DFT results

- nickel molybdenum oxide (Ni2Mo3O8) (P6_3mc, no. 186), neutral Mo vacancy (V_Mo), pure-element reservoirs, 26-atom supercell: PBEsol formation energy 3.85 eV
- Ba2Ti5O9 (P4/mmm), La substituting for Ba, 1 in 4: PBEsol+DMFT largest lasting moment of a d shell in the paramagnet 0.202 μB, largest instantaneous moment of a d shell 1.444 μB